Calculated properties

Within r2SCAN+D3(BJ), C6H7NO3 (space group P21/m) (at 6 GPa) (remark: doubtful) is found to have a hole effective mass (harmonic mean over directions) of 1.755 m_e.